Computed values

r2SCAN+rVV10 run on H-precovered 4H-SiC(0001) surface with bilayer steps, bare only where the reaction needs open sites, reaction SiCl2(g) → SiCl2* (addition to dangling bonds; one Si atom bonds to the bare site) at a bare C atom at a step's edge, neighbouring C site occupied by H, cell area 2.62 nm² finished: new Si-C bond length in the product = 1.90 angstrom